Mg at the Σ5 (310)[001] symmetric tilt grain boundary in bcc W, substituting for W 1.2 Å from the boundary plane, one solute atom per 0.79 nm²
functional: DFT-r2SCAN
remark: this method missed its lab check
impurity segregation energy with respect to the substitutional position in bulk W (negative = attractive): -0.29 eV